DFT results

orthorhombic MgSiN2 was studied in PET-MAD-S 1.6 (machine-learned potential), where its ΔHf equals -1.39 eV/atom. Within DFT (PBE), In3Ga3Al2N8 (space group No. 8) is found to have a ΔHf of -0.38 eV/atom. TaNbN2 (space group No. 44) was studied in PET-MAD-S 1.6 (machine-learned potential), where its ΔHf equals -1.37 eV/atom. ScAgGe (space group No. 189) was studied in DFT (PBEsol), where its ΔHf equals -0.64 eV/atom. Within DFT (PBEsol), SnSiO4 (space group No. 3) is found to have a ΔHf of -2.10 eV/atom. A nanosheet of CdCl2 (space group No. 166) (1L) was studied in PBEsol+D3(BJ), where its ΔHf equals -1.10 eV/atom. Within PET-OMat-S (machine-learned potential), RbYCdAs2 (space group No. 36) is found to have a ΔHf of -0.68 eV/atom. Na2TaNbO6 (space group No. 123) was studied in AM05, where its ΔHf equals -2.52 eV/atom. InGaAl6As8 (space group P1) was studied in PBE+D3(BJ) (remark: doubtful: it includes the strain energy of another functional's geometry), where its ΔHf equals -0.36 eV/atom. MgInAlO4 (space group No. 160) was studied in SevenNet-l3i5 (machine-learned potential), where its ΔHf equals -2.40 eV/atom. YCuAs2 (space group No. 129) was studied in r2SCAN meta-GGA, where its ΔHf equals -0.95 eV/atom. A nanosheet of Mo3SeS5 was studied in AM05 (remark: doubtful: it includes the strain energy of another functional's geometry), where its ΔHf equals -0.88 eV/atom. Within r2SCAN meta-GGA, thortveitite (Sc2Si2O7) (space group C2/m) (remark: doubtful: it includes the strain energy of another functional's geometry) is found to have a ΔHf of -3.47 eV/atom. ZnSiO3 (space group No. 8) was studied in r2SCAN meta-GGA (remark: doubtful: it includes the strain energy of another functional's geometry), where its ΔHf equals -2.19 eV/atom. In the lab, ZnSiO3 (phase not stated) shows a formation enthalpy of -1232 kJ/mol, or -2.554 eV/atom (298 K). Within DFT (PBEsol), WMoGeSi3 (space group Cm) is found to have a ΔHf of -0.41 eV/atom. Within PET-OMAD-S (machine-learned potential), LaTi3Si4 (space group Pm) is found to have a ΔHf of -0.62 eV/atom.